* clean Ir(111), C atom (bonded to 3 H and N; one of 8 alike) of intact adsorbed Ti(NMe2)4, adsorbate coverage of 0.98 per nm²: RPBE ΔSCF on r2SCAN+rVV10 geometries (remark: not checked against measurements) core-level C 1s binding-energy shift (relative to C bonded to 3 H and N in gaseous Ti(NMe2)4, a mean over 8 such atoms, after adding the adsorbate-free surface's work function) -0.20 eV
* TiO2(101) (anatase, clean surface), C atom (bonded to 3 H and Al; C-Al 1.95 Å) of intact adsorbed AlMe2Cl, adsorbate coverage of 0.86 per nm²: r2SCAN ΔSCF on r2SCAN+rVV10 geometries (remark: not checked against measurements) C 1s XPS chemical shift vs. gas-phase Al(CH3)2Cl (its C bonded to 3 H and Al) -1.64 eV, initial-state contribution to the C 1s core-level shift relative to C bonded to 3 H and Al in gaseous AlMe2Cl -0.58 eV, final-state (screening) contribution to the C 1s core-level shift relative to C bonded to 3 H and Al in gaseous AlMe2Cl -1.06 eV
* bare, unpassivated NiSi(010) (space group No. 62, Pnma setting, b shortest), C atom (bonded to 3 H and Al, and to Ni of the surface) of intact adsorbed AlMe2(OiPr), adsorbate coverage of 0.44 per nm²: PBEsol ΔSCF on r2SCAN+rVV10 geometries (remark: not checked against measurements; the thin slab distorts; the surface is metastable, as it has a lower form; at best metastable, as a reacted form is lower) ΔBE (C 1s, adsorbate-free surface WF added) vs. C bonded to 3 H and Al in the gas-phase DMAI monomer, AlMe2(OiPr) -1.20 eV
* clean Mo(110), C atom (bonded to H and 2 C, and to 2 Mo of the surface) of intact adsorbed NiCp2, adsorbate coverage of 0.89 per nm²: RPBE ΔSCF on r2SCAN+rVV10 geometries (remark: not checked against measurements; partly dissociated, with a bond stretched by over 18%; at best metastable, as a reacted form is lower) shift in C 1s core ionisation energy (binding energy plus adsorbate-free surface work function) relative to carbon attached to 4 H in CH4 gas -2.25 eV
* bare, distorted (100) surface of cubic TaN, C atom (in C2H6N; bonded to 3 H and N; one of 2 alike) of reacted Sn(NMe2)4 (split into C6H18N3Sn (on Ta) and C2H6N (on Ta)), adsorbate coverage of 0.65 per nm²: PBEsol ΔSCF on r2SCAN+rVV10 geometries (remark: not checked against measurements; the thin slab distorts; the surface is metastable, as it has a lower form; the slab is probably too thin, so it may be 0.4 eV off; other products may be lower) vacuum-referenced C 1s binding-energy shift (using the adsorbate-free surface work function) relative to C bonded to 3 H and N in gaseous Sn(NMe2)4 -1.62 eV
* bare InAs(110), C atom (in C3H9Si; bonded to 3 H and Si; one of 3 alike) of the adsorbed product of the step SiMe3(NMe2) → SiMe3* + NMe2*, coverage 0.64 per nm²: r2SCAN ΔSCF on r2SCAN+rVV10 geometries (remark: not checked against measurements; the product may have lower forms) C 1s core-level shift (CLS) from the C site with 3 H and one Si as nearest neighbors in an isolated DMATMS molecule -0.88 eV, initial-state shift ΔE_init(C 1s) relative to C bonded to 3 H and Si in a free Me3SiNMe2 molecule 0.77 eV, final-state contribution to the C 1s core-level shift relative to C bonded to 3 H and Si in gas-phase SiMe3(NMe2) -1.65 eV
* pristine hexagonal La2O3(0001), C atom (bonded to 3 H and N; one of 6 alike) of intact adsorbed HfCp(NMe2)3, adsorbate coverage of 0.83 per nm²: r2SCAN ΔSCF on r2SCAN+rVV10 geometries (remark: not checked against measurements; a little less sure, as it converged slowly) BE(C 1s) − BE(C 1s of C bound to 3 H and one N in gas-phase HfCp(NMe2)3) -0.60 eV, C 1s final-state shift with respect to C bonded to 3 H and N in the free HfCp(NMe2)3 molecule -1.04 eV
* clean Rh(111), C atom (bonded to 2 H, N and C; one of 2 alike) of intact adsorbed HNEt2, adsorbate coverage of 1.01 per nm²: RPBE ΔSCF on r2SCAN+rVV10 geometries (remark: not checked against measurements) core-level C 1s binding-energy shift (relative to C bonded to 2 H, N and C in gaseous HNEt2, after adding the adsorbate-free surface's work function) -0.67 eV
* bare Cu(111), C atom (in C10H10La; bonded to H, 2 C and La; one of 10 alike) of reacted LaCp3 (split into C10H10La (on Cu) and C5H5 (on Cu)), coverage 1.14 per nm²: PBEsol ΔSCF on r2SCAN+rVV10 geometries (remark: not checked against measurements; other products may be lower; a charge-transfer final state, so the main line may lie higher) core-level C 1s binding-energy shift (relative to C bonded to H, 2 C and La in gaseous LaCp3, after adding the adsorbate-free surface's work function) -0.18 eV
* clean Ru(0001), C atom (bonded to O and Co, and to 3 Ru of the surface) of intact adsorbed Co(CO)3(NO), adsorbate coverage of 0.99 per nm²: RPBE ΔSCF on r2SCAN+rVV10 geometries (remark: not checked against measurements; partly dissociated, with a bond stretched by over 18%) C 1s CLS with the bare substrate's work function added, vs. gaseous Co(CO)3(NO) (C site bonded to O and Co) -3.22 eV
* hydroxylated monoclinic HfO2(-111) surface (2.3 terminal OH/nm², 2.3 bridging OH/nm²), C atom (in C12H29N3Ta; bonded to 3 H and C; one of 7 alike) of the adsorbed product of the step O-H* + Ta(NtBu)(NEt2)3 → O-Ta(NtBu)(NEt2)2* + HNEt2, adsorbate coverage of 0.76 per nm²: PBEsol ΔSCF on r2SCAN+rVV10 geometries (remark: not checked against measurements; the product may have lower forms) core-level C 1s binding-energy shift (relative to C bonded to 3 H and C in gaseous Ta(NtBu)(NEt2)3, C-C 1.53 Å) 0.16 eV
* dried amorphous SiO2 surface with strained, exposed Si and a free OH density of 1.4 nm⁻², C atom (bonded to 3 H and N; one of 10 alike) of intact adsorbed Ta(NMe2)5, adsorbate coverage of 0.69 per nm²: HSE06 ΔSCF on r2SCAN+rVV10 geometries (remark: not checked against measurements; one small patch, and a learned potential made the glass; the surface is metastable, as it has a lower form; at best metastable, as a reacted form is lower) core-level C 1s binding-energy shift relative to C bonded to 3 H and N in gaseous Ta(NMe2)5 1.07 eV
* bare, unpassivated (10-10) AlN, C atom (bonded to H, 2 C and Ru; one of 5 alike) of adsorbed RuCp2 (with a ligand detached from its metal), adsorbate coverage of 1.08 per nm²: r2SCAN ΔSCF on r2SCAN+rVV10 geometries (remark: not checked against measurements; partly dissociated, with a bond stretched by over 18%) core-level C 1s binding-energy shift (relative to C bonded to H, 2 C and Ru in gaseous RuCp2) 0.68 eV, initial-state part of the C 1s shift (relative to C bonded to H, 2 C and Ru in gaseous RuCp2) 1.91 eV, final-state (screening) part of the C 1s shift (relative to C bonded to H, 2 C and Ru in gaseous RuCp2) -1.23 eV
* clean Ge(100)-p(2×2) with buckled dimers, C atom (in C8H13Pt; bonded to 3 H and C) of reacted Pt(MeCp)Me3 (split into C8H13Pt (on Ge) and CH3 (on Ge)), adsorbate coverage of 0.78 per nm²: r2SCAN ΔSCF on r2SCAN+rVV10 geometries (remark: not checked against measurements; other products may be lower) core-level C 1s binding-energy shift (relative to C bonded to 3 H and C in gaseous Pt(MeCp)Me3) -0.45 eV, initial-state part of the C 1s shift (relative to C bonded to 3 H and C in gaseous Pt(MeCp)Me3) 0.76 eV, final-state (screening) part of the C 1s shift (relative to C bonded to 3 H and C in gaseous Pt(MeCp)Me3) -1.21 eV
* bare Cu2O(111), C atom (bonded to H, 2 C and Hf; one of 5 alike) of intact adsorbed HfCp(NMe2)3, coverage 0.81 per nm²: PBEsol ΔSCF on r2SCAN+rVV10 geometries (remark: not checked against measurements; another termination may be more stable; the surface is metastable, as it has a lower form; partly dissociated, with a bond stretched by over 18%; less sure, as electrons probably drifted into a level that the hole pulls down) ΔEB(C 1s) vs. C bonded to H, 2 C and Hf in HfCp(NMe2)3(g) 0.26 eV
* bare α-Al2O3 (0001) substrate, C atom (bonded to 3 H and N) of intact adsorbed MeNH2, adsorbate coverage of 0.73 per nm²: r2SCAN ΔSCF on r2SCAN+rVV10 geometries (remark: not checked against measurements) core-level C 1s binding-energy shift (relative to C bonded to 3 H and N in gaseous MeNH2) 0.44 eV, initial-state part of the C 1s shift (relative to C bonded to 3 H and N in gaseous MeNH2) 1.43 eV, final-state (screening) part of the C 1s shift (relative to C bonded to 3 H and N in gaseous MeNH2) -0.99 eV
* bare, unpassivated (100) TiN, C atom (in C9H24N3Zr; bonded to 3 H and N; one of 3 alike) of the adsorbed product of the step Zr(NEtMe)4 → Zr(NEtMe)3* + NEtMe*, adsorbate coverage of 0.86 per nm²: r2SCAN ΔSCF on r2SCAN+rVV10 geometries (remark: not checked against measurements; the product may have lower forms; the hole is probably overscreened in this small cell) core-level C 1s binding-energy shift (relative to C bonded to 3 H and N in gaseous Zr(NEtMe)4, a mean over 4 such atoms, after adding the adsorbate-free surface's work function) -1.36 eV, final-state (screening) part of the C 1s shift (relative to C bonded to 3 H and N in gaseous Zr(NEtMe)4, a mean over 4 such atoms, after adding the adsorbate-free surface's work function) -1.86 eV
* SiO2 on a 4H-SiC(11-20) substrate, C atom (bonded to 4 Si at 1.86 to 1.90 Å; 3.2 Å from the defect's centre; 6.8 Å into the 4H-SiC from the other interface) at Si on C's site (charge 0; 6.8 Å into the 4H-SiC from the interface) in a stack: HSE06 ΔSCF (remark: atoms' shifts narrowly missed their lab check; one small model of the interface) EB(C 1s, with defect) − EB(C 1s, same atom without defect) -0.04 eV
* bare Si0.5Ge0.5(100), with buckled dimers (p(2×2)), C atom (in C4H10AlO; bonded to H, O and 2 C) of reacted AlMe2(OiPr) (split into C4H10AlO (on Ge and Si) and CH3 (on Si)), coverage 0.82 per nm²: r2SCAN ΔSCF on r2SCAN+rVV10 geometries (remark: not checked against measurements; one random arrangement of the alloy; other products may be lower; less sure, as electrons probably drifted into a level that the hole pulls down) ΔBE(C 1s) vs. C bonded to H, O and 2 C in AlMe2(OiPr)(g) 0.28 eV, final-state effect on the C 1s binding-energy shift with respect to C bonded to H, O and 2 C in gaseous dimethylaluminum isopropoxide -1.80 eV
* bare monoclinic ZrO2(-111), C atom (bonded to 2 H, C and Ga; C-C 1.53 Å, C-Ga 2.00 Å) of intact adsorbed GaEt3, coverage 0.75 per nm²: PBEsol ΔSCF on r2SCAN+rVV10 geometries (remark: not checked against measurements) core-level binding-energy shift of C 1s with respect to C bonded to 2 H, C and Ga in GaEt3 vapor -0.94 eV
* clean C54-TiSi2(001), C atom (bonded to 3 H and N; one of 4 alike) of intact adsorbed Hf(NEtMe)4, adsorbate coverage of 0.64 per nm²: PBEsol ΔSCF on r2SCAN+rVV10 geometries (remark: not checked against measurements; the thin slab distorts; the surface is metastable, as it has a lower form) core-level C 1s binding-energy shift (relative to C bonded to 3 H and N in gaseous Hf(NEtMe)4, a mean over 4 such atoms, after adding the adsorbate-free surface's work function) -1.41 eV
* hydroxylated cubic bixbyite Y2O3(111) (3.1 bridging OH/nm²), C atom (in C6H6N; bonded to H and 2 C, and to Y of the surface; one of 2 alike) of the adsorbed product of the step OH* + aniline → NHPh* + H2O, adsorbate coverage of 0.52 per nm²: HSE06 ΔSCF on r2SCAN+rVV10 geometries (remark: not checked against measurements; the product may have lower forms) core-level C 1s binding-energy shift (relative to C bonded to H and 2 C in gaseous aniline, C-C 1.39 to 1.40 Å) -1.54 eV
* 4H-SiC (P63mc), Si on C's site next to vanadium (V, which isn't a vacancy) on Si's site, 4H polytype, charge +1, on the C site with 4 Si at 1.89 Å and the Si site with 4 C at 1.88 to 1.89 Å, atom: C with 3 Si at 1.88 to 1.91 Å and 1 V at 1.91 Å, 1.9 Å from the defect: PBEsol ΔSCF on r2SCAN geometries (remark: such values missed their lab check) C 1s XPS chemical shift vs. the equivalent site in the defect-free crystal 0.25 eV, C 1s core-level binding energy shift relative to the average over C sites in the perfect crystal 0.22 eV
* hydroxylated wurtzite ZnO(0001) surface with 5.6 OH per nm² in bridge sites, C atom (bonded to 3 F and C; one of 2 alike) of intact adsorbed hexafluoroacetylacetone (enol), adsorbate coverage of 0.92 per nm²: HSE06 ΔSCF on r2SCAN+rVV10 geometries (remark: not checked against measurements; the slab has an unscreened polarization field; a bond of the surface opens) core-level C 1s binding-energy shift relative to C bonded to 3 F and C in gaseous Hhfac, a mean over 2 such atoms -3.78 eV